Task: estimate the hybrid DFT (HSE06) result for the Mg-Lu pair (Mg_Hf–Lu_Hf) in monoclinic HfO2 (remark: shallow levels aren't counted).
Answer: lowest stable charge state -3 e

Task: estimate the hybrid DFT (HSE06) result for Ga on Zr's site next to Sc on Zr's site in monoclinic ZrO2 (space group P21/c) (remark: shallow levels aren't counted).
Answer: lowest stable charge state -2 e